| formula | space group | case | theory | lowest optical phonon at the zone centre (negative if imaginary) [cm⁻¹] |
|---|---|---|---|---|
| Co6FeMn | #123 | - | MACE-MPA-0 (machine-learned potential) | 131.5 |
| In2LaN3 | #164 | - | PET-OMAD-S (machine-learned potential) | 61.58 |
| cubic K3Sb | Fm-3m | at 1 GPa | GGA-PBEsol | 71.63 |
| PbSi4C5 | #160 | - | PET-MAD-S 1.6 (machine-learned potential) | 81.90 |